Calculated properties

Calculations on a wurtzite AlN(0001) film sandwiched between two W(110) electrodes under short-circuit boundary conditions (8 cation planes thick, bcc W strained to fit the film, abrupt single-domain model, polarized from bottom to top, with one N moved from the film's outermost layer into the electrode at the bottom interface, one per 42 Å², neutral cell, planes counted from the interface that the polarization points away from) with r²SCAN+rVV10 (remark: not checked against measurements) yield a mean cation Bader charge q$_{Bader}$ in cation plane 7 of 2.39 e and a mean cation Bader charge q$_{Bader}$ in cation plane 8 of 2.20 e.
Calculations on a wurtzite Al$_{0.67}$Sc$_{0.33}$N(0001) film sandwiched between two Mo(110) electrodes under short-circuit boundary conditions (10 cation planes thick, ordered alloy with zigzag chains of the rarer cation, bcc Mo strained to fit the film, abrupt single-domain model, planes counted from the interface that the polarization points away from) with r²SCAN+rVV10 (remark: not checked against measurements) yield a mean cation Bader charge q$_{Bader}$ in cation plane 7 of 2.23 e, a mean cation Bader charge q$_{Bader}$ in cation plane 8 of 2.23 e, a mean cation Bader charge q$_{Bader}$ in cation plane 9 of 2.22 e and a mean cation Bader charge q$_{Bader}$ in cation plane 10 of 2.04 e.
With r²SCAN+rVV10, we obtain for a shorted capacitor of polar (Pca21) Hf0.5Zr0.5O2 (001) between W(110) electrodes (8 cation planes thick, ordered alloy, bcc W strained to fit the film, abrupt single-domain model, polarization counted from cubic fluorite, with 1/6 O removed for each outermost cation at its top interface, polarized away from the top interface, planes counted from the interface that the polarization points away from) (remark: not checked against measurements) a mean cation Bader charge q$_{Bader}$ in cation plane 7 of 2.66 e and a mean cation Bader charge q$_{Bader}$ in cation plane 8 of 2.28 e.
With r²SCAN+rVV10, we obtain for a zero-bias junction of w-GaN(0001) with N-terminated NbN(111) on both sides (8 cation layers, rock-salt NbN strained to match the film, abrupt interfaces, single domain, layers numbered along the polarization direction) (remark: not checked against measurements) a mean cation Bader charge q$_{Bader}$ in cation plane 7 of 1.62 e and a mean cation Bader charge q$_{Bader}$ in cation plane 8 of 1.64 e.
With r²SCAN+rVV10, we obtain for the V(001)/P4mm-PbTiO$_3$(001)/V(001) junction in short circuit (17 cation planes thick, ending in TiO2, bcc V strained to fit the film, abrupt single-domain model, planes counted from the interface that the polarization points away from) (remark: not checked against measurements; the electrode is strained by up to 7.9%) a mean cation Bader charge q$_{Bader}$ in cation plane 7 of 2.28 e, a mean cation Bader charge q$_{Bader}$ in cation plane 8 of 1.43 e, a mean cation Bader charge q$_{Bader}$ in cation plane 9 of 2.28 e, a mean cation Bader charge q$_{Bader}$ in cation plane 10 of 1.43 e, a mean cation Bader charge q$_{Bader}$ in cation plane 11 of 2.28 e and a mean cation Bader charge q$_{Bader}$ in cation plane 12 of 1.43 e.
Calculations on the Ru/o-Hf$_{0.5}$Zr$_{0.5}$O$_2$/Ru stack in short circuit ((111)-oriented Pca2_1 film, (0001)-oriented metal) (8 cation planes thick, ordered alloy, hcp Ru strained to fit the film, abrupt single-domain model, polarization counted from cubic fluorite, planes counted from the interface that the polarization points away from) with r²SCAN+rVV10 (remark: not checked against measurements) yield a mean cation Bader charge q$_{Bader}$ in cation plane 7 of 2.67 e and a mean cation Bader charge q$_{Bader}$ in cation plane 8 of 2.52 e.
Calculations on a short-circuited VN(110)/Hf$_{0.5}$Zr$_{0.5}$O$_2$(001)/VN(110) capacitor with a ferroelectric Pca2_1 film (8 cation planes thick, ordered alloy, rock-salt VN strained to fit the film, single domain, polarization counted from cubic fluorite, planes counted from the interface that the polarization points away from) with r²SCAN+rVV10 (remark: not checked against measurements; the electrode is strained by up to 6.4%; an electrode reconstructed; an interface reacted) yield a mean cation Bader charge q$_{Bader}$ in cation plane 7 of 2.66 e and a mean cation Bader charge q$_{Bader}$ in cation plane 8 of 2.51 e.
With r²SCAN+rVV10, we obtain for a short-circuited RhAl(110)/ZrO$_2$(001)/RhAl(110) capacitor with a ferroelectric Pca2_1 film (abrupt single-domain model, 8 cation planes across the film, CsCl-type RhAl lattice-matched to the film by strain, polarization (cubic fluorite reference) pointing toward higher plane numbers) (remark: not checked against measurements) a mean cation Bader charge q$_{Bader}$ in cation plane 7 of 2.68 e and a mean cation Bader charge q$_{Bader}$ in cation plane 8 of 2.43 e.
Calculations on a short-circuited metal-ferroelectric-metal capacitor of P4mm BaTiO$_3$(001) with SrO-terminated SrRuO$_3$(001) as the metal (17 cation planes thick, ending in TiO2, cubic perovskite SrRuO3 strained to fit the film, abrupt single-domain model, with Al in place of all the outermost cations at its top interface, polarized toward the top interface, planes counted from the interface that the polarization points away from) with r²SCAN+rVV10 (remark: not checked against measurements) yield a mean cation Bader charge q$_{Bader}$ in cation plane 7 of 2.29 e, a mean cation Bader charge q$_{Bader}$ in cation plane 8 of 1.56 e, a mean cation Bader charge q$_{Bader}$ in cation plane 9 of 2.29 e, a mean cation Bader charge q$_{Bader}$ in cation plane 10 of 1.56 e, a mean cation Bader charge q$_{Bader}$ in cation plane 11 of 2.29 e and a mean cation Bader charge q$_{Bader}$ in cation plane 12 of 1.56 e.
With r²SCAN+rVV10, we obtain for a short-circuited metal-ferroelectric-metal capacitor of P4mm PbTiO$_3$(001) with RuO$_2$-terminated SrRuO$_3$(001) as the metal (ferroelectric thickness 17 cation layers, PbO terminal planes, -1% strain along both in-plane axes, cubic perovskite SrRuO$_3$ contacts strained to match the film, abrupt interfaces, one domain, first layer next to the electrode that P points away from) (remark: not checked against measurements) a mean cation Bader charge q$_{Bader}$ in cation plane 7 of 1.43 e, a mean cation Bader charge q$_{Bader}$ in cation plane 8 of 2.30 e, a mean cation Bader charge q$_{Bader}$ in cation plane 9 of 1.43 e, a mean cation Bader charge q$_{Bader}$ in cation plane 10 of 2.30 e, a mean cation Bader charge q$_{Bader}$ in cation plane 11 of 1.43 e and a mean cation Bader charge q$_{Bader}$ in cation plane 12 of 2.30 e.
Calculations on a shorted capacitor of wurtzite AlN (0001) between Ti-ended TiC(111) electrodes (8 cation planes thick, rock-salt TiC strained to fit the film, abrupt single-domain model, planes counted from the interface that the polarization points away from) with r²SCAN+rVV10 (remark: not checked against measurements) yield a mean cation Bader charge q$_{Bader}$ in cation plane 7 of 2.40 e and a mean cation Bader charge q$_{Bader}$ in cation plane 8 of 1.49 e.
With r²SCAN+rVV10, we obtain for the short-circuited ZrN(111)/Pca2_1-ZrO$_2$(001)/ZrN(111) heterostructure with each electrode terminated by its Zr plane (abrupt-interface monodomain model, film of 8 cation planes numbered in the direction P points, ZrN (rock salt) epitaxially strained to the film, P vs. cubic fluorite) (remark: not checked against measurements; the electrode is strained by up to 6.2%) a mean cation Bader charge q$_{Bader}$ in cation plane 7 of 2.62 e and a mean cation Bader charge q$_{Bader}$ in cation plane 8 of 1.94 e.
With r²SCAN+rVV10, we obtain for a shorted capacitor of polar (Pca21) Hf0.5Zr0.5O2 (001) between Ta(001) electrodes (8 cation planes thick, ordered alloy, bcc Ta strained to fit the film, abrupt single-domain model, polarization counted from cubic fluorite, planes counted from the interface that the polarization points away from) (remark: not checked against measurements) a mean cation Bader charge q$_{Bader}$ in cation plane 7 of 2.66 e and a mean cation Bader charge q$_{Bader}$ in cation plane 8 of 2.13 e.
With r²SCAN+rVV10, we obtain for the Pt(001)/P4mm-BaTiO$_3$(001)/Pt(001) junction in short circuit (16 cation planes thick, ending in TiO2 below and BaO above, fcc Pt strained to fit the film, abrupt single-domain model, polarized toward the top interface, reached by spontaneous reversal from the opposite polarity, planes counted from the interface that the polarization points away from) (remark: not checked against measurements) a mean cation Bader charge q$_{Bader}$ in cation plane 7 of 2.28 e, a mean cation Bader charge q$_{Bader}$ in cation plane 8 of 1.56 e, a mean cation Bader charge q$_{Bader}$ in cation plane 9 of 2.28 e, a mean cation Bader charge q$_{Bader}$ in cation plane 10 of 1.56 e, a mean cation Bader charge q$_{Bader}$ in cation plane 11 of 2.28 e and a mean cation Bader charge q$_{Bader}$ in cation plane 12 of 1.56 e.
With r²SCAN+rVV10, we obtain for a shorted capacitor of polar (Pca21) Hf0.5Zr0.5O2 (001) between Mo(110) electrodes (8 cation planes thick, ordered alloy, bcc Mo strained to fit the film, abrupt single-domain model, polarization counted from cubic fluorite, with Ti in place of all the outermost cations at its top interface, polarized away from the top interface, planes counted from the interface that the polarization points away from) (remark: not checked against measurements) a mean cation Bader charge q$_{Bader}$ in cation plane 7 of 2.66 e and a mean cation Bader charge q$_{Bader}$ in cation plane 8 of 2.26 e.
Calculations on a wurtzite AlN(0001) film sandwiched between two Ir(111) electrodes under short-circuit boundary conditions (8 cation layers thick, fcc Ir strained to match the film, abrupt interfaces, single domain, layers numbered along the polarization direction) with r²SCAN+rVV10 (remark: not checked against measurements) yield a mean cation Bader charge q$_{Bader}$ in cation plane 7 of 2.40 e and a mean cation Bader charge q$_{Bader}$ in cation plane 8 of 2.33 e.
Calculations on a zero-bias junction of w-Zn$_{0.67}$Mg$_{0.33}$O(0001) with Ti-terminated TiN(111) on both sides (8 cation planes thick, ordered alloy with zigzag chains of the rarer cation, rock-salt TiN strained to fit the film, single domain, planes counted from the interface that the polarization points away from) with r²SCAN+rVV10 (remark: not checked against measurements; the electrode is strained by up to 6.1%; an interface reacted) yield a mean cation Bader charge q$_{Bader}$ in cation plane 7 of 1.01 e and a mean cation Bader charge q$_{Bader}$ in cation plane 8 of 0.56 e.
With r²SCAN+rVV10, we obtain for the short-circuited TiN(111)/Pca2_1-Hf$_{0.5}$Zr$_{0.5}$O$_2$(001)/TiN(111) heterostructure with each electrode terminated by its Ti plane (8 cation planes thick, ordered alloy, rock-salt TiN strained to fit the film, abrupt single-domain model, polarization counted from cubic fluorite, polarized from bottom to top, with one O moved from the film's outermost layer into the electrode at the bottom interface, one per 79 Å², neutral cell, planes counted from the interface that the polarization points away from) (remark: not checked against measurements; an electrode reconstructed; the vacancy moved or changed its form; the defect is spread over several sites; the film became distorted at an interface) a mean cation Bader charge q$_{Bader}$ in cation plane 7 of 2.54 e and a mean cation Bader charge q$_{Bader}$ in cation plane 8 of 1.96 e.
Calculations on the short-circuited NbN(111)/Pca2_1-HfO$_2$(001)/NbN(111) heterostructure with each electrode terminated by its Nb plane (abrupt-interface monodomain model, film of 8 cation planes numbered in the direction P points, NbN (rock salt) epitaxially strained to the film, P vs. cubic fluorite) with r²SCAN+rVV10 (remark: not checked against measurements) yield a mean cation Bader charge q$_{Bader}$ in cation plane 7 of 2.65 e and a mean cation Bader charge q$_{Bader}$ in cation plane 8 of 2.13 e.
Calculations on the short-circuited RuO$_2$(100)/Pca2_1-Hf$_{0.5}$Zr$_{0.5}$O$_2$(001)/RuO$_2$(100) heterostructure with each electrode terminated by its O plane (8 cation planes thick, ordered alloy, rutile RuO2 strained to fit the film, abrupt single-domain model, polarization counted from cubic fluorite, polarized from bottom to top, with one O vacancy in the outermost layer at the top interface, one per 79 Å², neutral cell, planes counted from the interface that the polarization points away from) with r²SCAN+rVV10 (remark: not checked against measurements; the film became distorted at an interface) yield a mean cation Bader charge q$_{Bader}$ in cation plane 7 of 2.66 e and a mean cation Bader charge q$_{Bader}$ in cation plane 8 of 2.61 e.
Calculations on a ferroelectric orthorhombic (Pca2_1) Hf$_{0.5}$Zr$_{0.5}$O$_2$ (001) film sandwiched between short-circuited VO$_2$-terminated SrVO$_3$(001) electrodes (8 cation planes thick, ordered alloy, cubic perovskite SrVO3 strained to fit the film, abrupt single-domain model, polarization counted from cubic fluorite, planes counted from the interface that the polarization points away from) with r²SCAN+rVV10 (remark: not checked against measurements; the electrode is strained by up to 6.8%; an electrode reconstructed) yield a mean cation Bader charge q$_{Bader}$ in cation plane 7 of 2.68 e and a mean cation Bader charge q$_{Bader}$ in cation plane 8 of 2.65 e.
Calculations on a shorted capacitor of polar (Pca21) Hf0.5Zr0.5O2 (001) on W(110) and under Mo(110) (8 cation planes thick, ordered alloy, bcc W and bcc Mo strained to fit the film, abrupt single-domain model, polarization counted from cubic fluorite, polarized toward the top interface, planes counted from the interface that the polarization points away from) with r²SCAN+rVV10 (remark: not checked against measurements) yield a mean cation Bader charge q$_{Bader}$ in cation plane 7 of 2.66 e and a mean cation Bader charge q$_{Bader}$ in cation plane 8 of 2.26 e.
Calculations on a shorted capacitor of tetragonal (P4mm) BaTiO3 (001) between Pd(001) electrodes (17 cation planes thick, ending in TiO2, fcc Pd strained to fit the film, abrupt single-domain model, planes counted from the interface that the polarization points away from) with r²SCAN+rVV10 (remark: not checked against measurements) yield a mean cation Bader charge q$_{Bader}$ in cation plane 7 of 2.30 e, a mean cation Bader charge q$_{Bader}$ in cation plane 8 of 1.56 e, a mean cation Bader charge q$_{Bader}$ in cation plane 9 of 2.30 e, a mean cation Bader charge q$_{Bader}$ in cation plane 10 of 1.56 e, a mean cation Bader charge q$_{Bader}$ in cation plane 11 of 2.30 e and a mean cation Bader charge q$_{Bader}$ in cation plane 12 of 1.56 e.
With r²SCAN+rVV10, we obtain for a short-circuited LaNiO$_3$(001)/wurtzite AlN(0001)/LaNiO$_3$(001) capacitor with LaO-terminated electrodes (8 cation planes thick, cubic perovskite LaNiO3 strained to fit the film, abrupt single-domain model, planes counted from the interface that the polarization points away from) (remark: not checked against measurements; an electrode reconstructed) a mean cation Bader charge q$_{Bader}$ in cation plane 7 of 2.40 e and a mean cation Bader charge q$_{Bader}$ in cation plane 8 of 2.38 e.
With r²SCAN+rVV10, we obtain for a shorted capacitor of wurtzite GaN (0001) between Al(111) electrodes (8 cation planes thick, fcc Al strained to fit the film, single domain, planes counted from the interface that the polarization points away from) (remark: not checked against measurements; an electrode reconstructed; an interface reacted) a mean cation Bader charge q$_{Bader}$ in cation plane 7 of 1.61 e and a mean cation Bader charge q$_{Bader}$ in cation plane 8 of 1.05 e.
Calculations on a zero-bias junction of w-AlN(0001) with Si-terminated NiSi$_2$(111) on both sides (8 cation planes thick, fluorite-type NiSi2 strained to fit the film, abrupt single-domain model, planes counted from the interface that the polarization points away from) with r²SCAN+rVV10 (remark: not checked against measurements; the electrode is strained by up to 5.8%; an electrode reconstructed) yield a mean cation Bader charge q$_{Bader}$ in cation plane 7 of 2.40 e and a mean cation Bader charge q$_{Bader}$ in cation plane 8 of 2.29 e.
Calculations on a short-circuited MoSi$_2$(110)/wurtzite AlN(0001)/MoSi$_2$(110) capacitor (8 cation planes thick, tetragonal MoSi2 strained to fit the film, abrupt single-domain model, polarized from bottom to top, with one N moved from the film's outermost layer into the electrode at the top interface, one per 75 Å², neutral cell, planes counted from the interface that the polarization points away from) with r²SCAN+rVV10 (remark: not checked against measurements; an electrode reconstructed) yield a mean cation Bader charge q$_{Bader}$ in cation plane 7 of 2.39 e and a mean cation Bader charge q$_{Bader}$ in cation plane 8 of 2.10 e.
With r²SCAN+rVV10, we obtain for ferroelectric t-BaTiO$_3$(001) (space group P4mm) between O-terminated RuO$_2$(110) electrodes in short circuit (11 cation planes thick, ending in BaO, rutile RuO2 strained to fit the film, single domain, planes counted from the interface that the polarization points away from) (remark: not checked against measurements; an interface reacted) a mean cation Bader charge q$_{Bader}$ in cation plane 7 of 1.56 e, a mean cation Bader charge q$_{Bader}$ in cation plane 8 of 2.29 e, a mean cation Bader charge q$_{Bader}$ in cation plane 9 of 1.56 e, a mean cation Bader charge q$_{Bader}$ in cation plane 10 of 2.25 e and a mean cation Bader charge q$_{Bader}$ in cation plane 11 of 1.59 e.
With r²SCAN+rVV10, we obtain for a short-circuited metal-ferroelectric-metal capacitor of P4mm BaTiO$_3$(001) with SrO-terminated SrVO$_3$(001) as the metal (17 cation planes thick, ending in TiO2, cubic perovskite SrVO3 strained to fit the film, abrupt single-domain model, planes counted from the interface that the polarization points away from) (remark: not checked against measurements) a mean cation Bader charge q$_{Bader}$ in cation plane 7 of 2.30 e, a mean cation Bader charge q$_{Bader}$ in cation plane 8 of 1.56 e, a mean cation Bader charge q$_{Bader}$ in cation plane 9 of 2.30 e, a mean cation Bader charge q$_{Bader}$ in cation plane 10 of 1.56 e, a mean cation Bader charge q$_{Bader}$ in cation plane 11 of 2.30 e and a mean cation Bader charge q$_{Bader}$ in cation plane 12 of 1.56 e.
With r²SCAN+rVV10, we obtain for a zero-bias junction of w-ZnO(0001) with Ta-terminated TaN(111) on both sides (8 cation planes thick, rock-salt TaN strained to fit the film, single domain, planes counted from the interface that the polarization points away from) (remark: not checked against measurements; an interface reacted) a mean cation Bader charge q$_{Bader}$ in cation plane 7 of 0.93 e and a mean cation Bader charge q$_{Bader}$ in cation plane 8 of 0.27 e.
Calculations on the Al/o-HfO$_2$/Al stack in short circuit ((001)-oriented Pca2_1 film, (111)-oriented metal) (8 cation planes thick, fcc Al strained to fit the film, abrupt single-domain model, polarization counted from cubic fluorite, planes counted from the interface that the polarization points away from) with r²SCAN+rVV10 (remark: not checked against measurements; the electrode is strained by up to 7.3%) yield a mean cation Bader charge q$_{Bader}$ in cation plane 7 of 2.66 e and a mean cation Bader charge q$_{Bader}$ in cation plane 8 of 2.29 e.
Calculations on a shorted capacitor of tetragonal (P4mm) BaTiO3 (001) between V(001) electrodes (17 cation planes thick, ending in TiO2, bcc V strained to fit the film, abrupt single-domain model, planes counted from the interface that the polarization points away from) with r²SCAN+rVV10 (remark: not checked against measurements; the electrode is strained by up to 5.9%) yield a mean cation Bader charge q$_{Bader}$ in cation plane 7 of 2.29 e, a mean cation Bader charge q$_{Bader}$ in cation plane 8 of 1.56 e, a mean cation Bader charge q$_{Bader}$ in cation plane 9 of 2.29 e, a mean cation Bader charge q$_{Bader}$ in cation plane 10 of 1.56 e, a mean cation Bader charge q$_{Bader}$ in cation plane 11 of 2.29 e and a mean cation Bader charge q$_{Bader}$ in cation plane 12 of 1.56 e.